Calculated properties

With transition-state theory on rev-vdW-DF2//r2SCAN+rVV10, we obtain for the reaction O-H* + Ru(EtCp)2 → O-Ru(EtCp)* + EtCpH (Ru(EtCp)2 = bis(ethylcyclopentadienyl)ruthenium) at a full inhibitor layer of 1,2,4-triazole (bound by triazole + OH* → C2H2N3* + H2O; 3.4 per nm²), less one molecule per cell, on amorphous SiO2 with 4.1 OH/nm² (surface cell area 1.45 nm², p = 10 Pa) (remark: not checked against measurements; one patch of a glass that a learned potential made; the slab has a lower form; with estimated vibrations) a log10 of the desorption rate constant of the gaseous product in s⁻¹ at 250 °C of 10.1.
Calculations on the reaction O-H* + B2H6 → O-B2H5* + H2 on amorphous HfO2 with 6.7 OH/nm² (surface cell area 1.19 nm², p = 10 Pa) with transition-state theory on HSE06-D3(BJ)//r2SCAN+rVV10 (remark: not checked against measurements; one patch of a glass that a learned potential made; other bonds change too) yield a log10 of the desorption rate constant of the gaseous product in s⁻¹ at 250 °C of 12.9.
With transition-state theory on optB88-vdW//r2SCAN+rVV10, we obtain for the reaction Ru(cymene)(chd·H)* + H2 → Ru(chd·H)(H2)* + cymene (with the co-reactant's H-H bond parted) on amorphous Si3N4 with 4.3 NH2 and 4.3 NH per nm², carrying the product of N-H* + Ru(cymene)(chd) → N-Ru(cymene)(chd·H)* (surface cell area 1.16 nm², p = 10 Pa) (remark: not checked against measurements; its edge-sharing tetrahedra may be unusually reactive; one patch of a glass that a learned potential made; the reference surface relaxed to a lower form; the slab has a lower form; the surface rearranged as it relaxed; with estimated vibrations) a log10 of the desorption rate constant of the gaseous product in s⁻¹ at 250 °C of 11.3.